r2SCAN meta-GGA gives an O atom (bonded to 2 In and 1 Ga; 2.99 Å from the defect) at interstitial H (charge -1; as a hydroxyl; nearest metals Ga at 2.2 Å, Ga at 2.5 Å, Ga at 2.7 Å, Zn at 2.8 Å and In at 3.0 Å) in InGaZnO₄ in the amorphous state (remark: such values missed their lab check; a learned potential made the glass; metals trap two of the electrons, and in HSE06 such forms are almost never as stable as charge +1; includes a lasting rearrangement of the glass) a C_Q(¹⁷O) of 5.60 MHz and an electric-field-gradient (EFG) asymmetry η of 0.30.